Simulation summary

As_Si in tetragonal cerium platinum silicide (CePtSi) [I41md] (As doping level: 25%) was studied in mBEEF, where its density of states N(E) averaged over approximately E_F ± 0.4 eV equals 1.183 states/eV per atom, its near-E_F spin polarization equals 56.18 %, its M_tot per cell equals 4.314 μB and its highest spin moment of any atom equals 0.895 μB.
Within PBEsol, Ga_Si (site 4 of 4) in trigonal ordered Sn0.125Ge0.625Si0.25 [P3m1] (substitution level 1/12) is found to have a density of states N(E) averaged over approximately E_F ± 0.4 eV of 0.101 states/eV per atom.
Within HSEsol, Sb substituting for Si (9-fold site) in MgRh6Si4 [P-6m2] (1 in 12) is found to have a density of states N(E) averaged over approximately E_F ± 0.4 eV of 0.259 states/eV per atom.
Re_W (next to 8 W) in cubic ordered W0.75Mo0.25 [Fm-3m] (substitution level 1/24) was studied in r2SCAN+SOC (remark: doubtful), where its density of states N(E) averaged over approximately E_F ± 0.4 eV equals 0.518 states/eV per atom.
V_Sc^{0} (5-fold site) in trigonal As3Sc10Se3 [P31m] (48-atom supercell) was studied in LDA, where its density of states N(E) averaged over approximately E_F ± 0.4 eV equals 0.779 states/eV per atom.
Within r2SCAN, Hg substituting for Ag in Cr2AgS4 [I41/amd] (1 in 4) is found to have a density of states N(E) averaged over approximately E_F ± 0.4 eV of 0.352 states/eV per atom, a near-E_F spin polarization of 64.21 %, a M_tot per cell of 21.29 μB and a highest spin moment of any atom of 2.866 μB.
Within r2SCAN+rVV10, Ta_Mo in cubic MoNi7 intermetallic [Fm-3m] (substitution level 1/4) is found to have a density of states N(E) averaged over approximately E_F ± 0.4 eV of 1.058 states/eV per atom, a near-E_F spin polarization of -35.28 %, a M_tot per cell of 7.83 μB and a highest spin moment of any atom of 0.948 μB.
Hf substituting for Nb in Nb2CSi [P63/mmc] (1 in 16) was studied in r2SCAN, where its density of states N(E) averaged over approximately E_F ± 0.4 eV equals 0.359 states/eV per atom.
Pb substituting for Sn in SrLa2Sn2 [P4/mbm] (1 in 12) was studied in BEEF-vdW, where its density of states N(E) averaged over approximately E_F ± 0.4 eV equals 0.849 states/eV per atom.
V_Mo^{0} (14-fold site) in trigonal hafnium molybdenum germanide (Hf5Mo5Ge6) [P321] (32-atom supercell) was studied in PBEsol, where its density of states N(E) averaged over approximately E_F ± 0.4 eV equals 0.652 states/eV per atom.
Ag substituting for Ta in Ta2N [P-31m] (1 in 18) was studied in r2SCAN+rVV10, where its density of states N(E) averaged over approximately E_F ± 0.4 eV equals 0.327 states/eV per atom.
Within r2SCAN, Zn_Cu in tetragonal HfCuAl5 intermetallic [P4/mmm] (substitution level 1/4) is found to have a density of states N(E) averaged over approximately E_F ± 0.4 eV of 0.406 states/eV per atom.
Within r2SCAN, Zn_Au in hexagonal BaAuCu intermetallic [P-6m2] (substitution level 1/8) (remark: doubtful) is found to have a density of states N(E) averaged over approximately E_F ± 0.4 eV of 0.427 states/eV per atom.
Within HSE06, Ge_Sn^{0} in rhombohedral niobium molybdenum tin germanide (Nb3Mo3SnGe) [R3] (32-atom supercell) is found to have a density of states N(E) averaged over approximately E_F ± 0.4 eV of 0.330 states/eV per atom.
V_Te^{0} (site 1 of 4) in hexagonal titanium molybdenum telluride (TiMo3Te8) [P-6m2] (36-atom supercell) was studied in HSE06, where its density of states N(E) averaged over approximately E_F ± 0.4 eV equals 0.211 states/eV per atom.
Within r2SCAN, a neutral Mg vacancy (next to 4 Al and 8 Mg) in Mg6InAl [P4/mmm] (32-atom cell) is found to have a density of states N(E) averaged over approximately E_F ± 0.4 eV of 0.402 states/eV per atom.